Substitutional vanadium on the Si site complexed with a Si-on-C antisite in 4H-silicon carbide (P6$_{3}$mc) (4H polytype, charge +2, Cs symmetry, local vibrational mode: the highest of 5, mainly a stretch of C-Si) was studied in HSE06 at r2SCAN's lattice (remark: may lie within the host's longitudinal optical band), where its harmonic wavenumber equals 1001 cm-1. The band of the O-H stretch of OH bonded to two Hf (one mode per cell) at the reacting site after the step O-H* + HfCl4 → O-HfCl3* + HCl on hydroxylated monoclinic HfO2(001), with 7.6 bridging OH per nm² (1.1 nm² cell) was studied in DFT-PBEsol (remark: such values missed their lab check in r2SCAN+rVV10; the product may have lower forms), where its harmonic wavenumber equals 3726 cm-1.